DFT results

Formula; Case; Functional; Remark; In 3d chemical shift in binding energy, referenced to the average of all In sites in the defect-free film [eV]
amorphous InZnO_x (In/Zn = 2/1); "In atom (neighbours O at 2.06, 2.12, 2.16, 2.29 and 2.38 Å; H at 1.87 Å; nearest metal In at 3.23 Å; 1.87 Å from the defect) at an O vacancy holding one H (charge +1; as H on metal; the missing O was bonded to 4 In; nearest metals In at 1.9 Å, In at 2.1 Å, In at 2.4 Å, In at 2.6 Å and In at 3.3 Å)"; HSE06 ΔSCF on r2SCAN geometries; "not checked against measurements; a learned potential made the glass; without the cell's charged background, about 0.2 eV higher per unit of positive charge"; -0.43